titanium orthosilicate (Cmmm, No. 65), uniaxial strain ∥ [001]: +4.5% by rigid-ion Morse (force field) -> V/N 9.5 Å³/atom
Mg4GeBr4 (P-43m) by GGA-PBEsol -> lowest zone-centre optic mode frequency (negative when imaginary) -69.83 cm^-1, birefringence (n_e − n_o) 0.000
Ga4TeSe2S (P3m1, No. 156) by SevenNet-l3i5+D3(BJ) (machine-learned potential) -> G_Hill 10.98 GPa, VRH Young's modulus 29.21 GPa, single-crystal elastic constant C11 62.88 GPa, single-crystal elastic constant C12 27.25 GPa, single-crystal elastic constant C13 13.14 GPa, single-crystal elastic constant C33 38.04 GPa
InGa2Sb3 (Imm2) by GGA-PBE (remark: without LO-TO splitting) -> maximum zone-center phonon frequency (no LO-TO splitting) 202 cm^-1